At the DFT (PBE) level, the PdSeS (010) surface in #29 (17.6 Å thick film) (remark: doubtful: it includes the strain energy of another functional's geometry) shows a γ_surf of 0.5 J m-2.
According to DFT (PBEsol), a Si atom occupying an Al lattice site (SiAl) (4-fold site) in BaAl4 in #139 (5% Si doping) has a DOS near EF (about ±0.4 eV) of 0.295 states/eV per atom.
According to DFT (PBE), the (001) surface of wolframite-type ScTaO4 in P2/c (10.3 Å film) has a γ_surf of 1.3 J m-2.
According to DFT (PBE), a neutral vacant Ti site (VTi) in TiNbRu4Al2 in #166 (supercell of 32 atoms) (remark: doubtful) has a DOS near EF (about ±0.4 eV) of 0.606 states/eV per atom.
At the DFT (PBEsol) level, Na2Zn3Te4 in #215 shows an orientationally averaged effective hole mass (harmonic average) of 0.244 m_0, a Voigt–Reuss–Hill shear modulus of 7.37 GPa, a VRH Young's modulus of 20.59 GPa, a second-order elastic constant C11 of 46.65 GPa, a second-order elastic constant C12 of 26.39 GPa and a second-order elastic constant C44 of 5.95 GPa.
At the revPBE level, the (10-10) surface of hcp Ag in P63/mmc (9.9 Å film) shows a γ_surf of 0.7 J m-2. As measured, Ag (Fm-3m) has a mean surface energy of 1.14 J/m² (crystal-vapour).
At the DFT (PBEsol) level, the La4N3H3 (100) surface in #10 (12.0 Å thick film) shows an electron affinity (EA) of 2.6 eV.
At the PET-OMat-S+D3(BJ) (machine-learned potential) level, a neutral S vacancy (site 4 of 6) in Cd5ZnS6 in P3m1 (48-atom cell, from the pure elements) shows an E_form of 3.3 eV.
At the DFT (PBE) level, the (110) surface of chalcopyrite AgGaS2 in I-42d (8.2 Å film) shows a γ_surf of 0.3 J m-2.
At the MACE-MPA-0 (machine-learned potential) level, Ba2SrCl6 in #189 shows a Voigt–Reuss–Hill shear modulus of 14.41 GPa, a VRH Young's modulus of 37.77 GPa, a second-order elastic constant C11 of 53.45 GPa, a second-order elastic constant C12 of 28.61 GPa, a second-order elastic constant C13 of 21.21 GPa and a second-order elastic constant C33 of 50.87 GPa.
According to mBJ, BaSrZrTiO6 in Pmmm (remark: doubtful) has an orientationally averaged effective hole mass (harmonic average) of 1.671 m_0.
At the DFT (r2SCAN) level, the AgIn (100) surface in #12 (11.9 Å thick film) (remark: doubtful: the cells may differ in a second way, such as a distortion that only some of them made, so their differences needn't come from the stated change) shows a γ_surf of 0.6 J m-2.
At the PET-MAD-S 1.6 (machine-learned potential) level, Y2CaSe4 in Fd-3m shows a mean atomic volume of 31 Å³ per atom.
At the DFT (PBE) level, ordered Ga0.5Al0.5Sb0.5As0.5 in #24 shows an electron effective mass of 0.04 m_0.
At the DFT (PBEsol) level, the TaSi2 (001) surface in #139 (16.3 Å thick film) shows a D(EF) of 0.314 states/eV per atom.
According to PET-MAD-S 1.6 (machine-learned potential), ordered Na0.5Li0.5MgF3 in #38 has a mean atomic volume of 10 Å³ per atom.